First-principles data

[HSE06] CaTiN2O8 (space group C2/m): computed energy band gap = 3.23 eV
[r2SCAN] Sr4PbSe5 (space group I4/mmm): volume per atom = 30.7 Å^3/atom
[r2SCAN] LuAgS2 (space group I41md): computed smallest direct gap = 2.599 eV
[r2SCAN] LaAu2Cd2 (space group I4/mmm), on the lattice of LaAu2Zn2: average nearest-neighbour interatomic distance = 2.756 Å, average Cd-site bond length (8 nearest neighbors) = 2.821 Å
[PBEsol] Zr2TiAg3 (space group P4/mmm): K0 = 116 GPa
[PET-OMAD-S (machine-learned potential)] WMo2Si2C5 (space group R3m): polycrystalline shear modulus in the Voigt-Reuss-Hill approximation = 70.97 GPa, Young's modulus E in the Hill approximation = 192.7 GPa, elastic stiffness constant C11 = 319.5 GPa, elastic stiffness constant C12 = 152.0 GPa, elastic stiffness constant C13 = 165.2 GPa, elastic stiffness constant C33 = 452.6 GPa
[GAM] CdHg3S4 (space group R3m) (remark: doubtful: the gap is so narrow that the bands may be crossed or inverted): computed energy band gap = 0.08 eV
[HSE06+D3] In4Ga2Te3Se3 (space group P3m1): computed energy band gap = 1.01 eV
[HSE06] Pb2HgS2Te (space group Cm): computed smallest direct gap = 1.432 eV
[MACE-MPA-0 (machine-learned potential)] HfTi7N8O4 (space group Imm2): K0 = 145 GPa
[LDA] Co3AgAl4 (space group P3m1): computed energy band gap = 0.00 eV
[PBEsol] LiN3 (space group R-3m): lowest zone-center optical phonon frequency (negative if imaginary) = 114.1 cm⁻¹, average electronic part of the relative permittivity = 2.830, directionally averaged long-wavelength refractive index = 1.682, extraordinary minus ordinary refractive index = 0.566
[r2SCAN] MnAl6 (space group Cmcm), -0.75% uniaxial strain along [001]: near-Fermi-level density of states (DOS, window half-width ≈ 0.4 eV) = 0.314 states/eV per atom, E(ε) − E(0) = 0.382 meV/atom, axial stress under uniaxial loading (tensile positive) = -1.185 GPa
[r2SCAN] FrCrTe2 (space group R-3m), on the lattice of FrCrSe2: computed energy band gap = 0.54 eV
[r2SCAN] Mn3PdNi4 (space group Pmm2) (remark: not the ground state): total magnetic moment per atom = 1.84 μB/atom
[r2SCAN] Ba3Ge4 (space group Cmmm), -0.5% biaxial strain in the (001) plane: distance from Ba to its farthest first-shell neighbor = 3.915 Å
[PBEsol+DMFT] Ta2Co (space group I4/mcm), -1.5% uniaxial strain along [110]: largest screened d-shell local moment in the paramagnetic phase = 0.096 μB, largest instantaneous d-shell magnetic moment = 1.434 μB, mass enhancement m*/m = 1.076
[N12] AgCu2PTe4 (space group I-42m): elastic stiffness constant C44 = 28.53 GPa, Hill-averaged Poisson ratio = 0.329, polycrystalline longitudinal sound velocity = 3.633 km s⁻¹, shear sound speed (polycrystalline) = 1.835 km s⁻¹, ΘD (elastic) = 205.4 K
[HSE06] Fe13Ge3 (space group Pm-3m), +1.5% biaxial strain in the (001) plane: near-Fermi-level density of states (DOS, window half-width ≈ 0.4 eV) = 0.320 states/eV per atom, electron spin polarization in an energy window around EF = -26.32 %, max. atomic spin moment ms = 3.043 μB
[HSE06] HgIn2PbI3Cl (space group P1), P1 order with 40% unlike pairs: computed energy band gap = 1.63 eV
[WC] CaZnSe2 (space group I-42d): formation energy = -1.21 eV atom⁻¹
[LDA] TaNb3W2Mo6 (space group Immm): near-Fermi-level density of states (DOS, window half-width ≈ 0.4 eV) = 0.532 states/eV per atom
[PBEsol] In5BAs4Sb2 (space group P3m1): K0 = 53 GPa
[r2SCAN] TiSiO4 (space group Cmmm), on the lattice of GeSiO4: average nearest-neighbour interatomic distance = 1.779 Å, average Ti-site bond length (6 nearest neighbors) = 1.902 Å